Calculated properties

Crystal & Case & Theory & Remark & ¹⁷O quadrupolar coupling constant C_Q [MHz] \\
\hline
InGaZnO$_{4}$ (amorphous, low density, 5.24 g/cm³) & O atom (bonded to 1 In, 2 Ga and 1 Zn; 3.30 Å from the defect) at an O vacancy (charge +2; the missing O was bonded to 2 In and 2 Zn; nearest metals In at 2.4 Å, Zn at 2.4 Å, Zn at 2.5 Å, In at 2.7 Å and Ga at 3.4 Å) & LAK on r²SCAN geometries & such values missed their lab check; a learned potential made the glass & 2.79 \\